Computed values

With PET-OMAD-S+D3(BJ) (machine-learned potential), we obtain for lanthanum copper oxytelluride [No. 129] (remark: doubtful: it relaxed to a cell whose proportions differ from the given one's by over 8%; without LO-TO splitting) a maximum zone-center phonon frequency (no LO-TO splitting) of 363 1/cm.